With DFT (PBEsol), we obtain for the band of the antisymmetric N-C stretch of CH3 bonded to N (mixed with the rock of CH3 bonded to N; one mode per cell) at the reacting site after the step O-H* + SiMe2(NMe2)2 → O-SiMe2(NMe2)* + HNMe2 on hydroxylated α-cristobalite SiO₂(101) (single silanols, 4.9 OH/nm²) (A_cell = 1.6 nm²) (remark: the product may have lower forms) a mean internuclear distance r of the bonds taking part in the stretch of 1.468 Å. Calculations on the band of the antisymmetric N-H stretch of NH2 bonded to Si (one mode per cell) at the reacting site after the step N-H* + Hf(NMe2)4 → N-Hf(NMe2)3* + HNMe2 on NH₂/NH-terminated β-Si₃N₄(101̄0) (4.5 NH₂ nm⁻², 4.5 NH nm⁻²) (A_cell = 1.3 nm²) with DFT (PBEsol) (remark: the product may have lower forms) yield a mean internuclear distance r of the bonds taking part in the stretch of 1.020 Å.